Simulation summary

With hybrid DFT (HSE06), we obtain for LiTa2NbO8 (#8) (remark: doubtful: it includes the strain energy of another functional's geometry) an alloy formation enthalpy from the Cm parent compounds LiNb3O8 and LiTa3O8 of 9.299 meV atom⁻¹.

Calculations on LiTaNb2O8 (#8) with hybrid DFT (HSE06) (remark: doubtful: it includes the strain energy of another functional's geometry) yield an alloy formation enthalpy from the Cm parent compounds LiNb3O8 and LiTa3O8 of 9.871 meV atom⁻¹.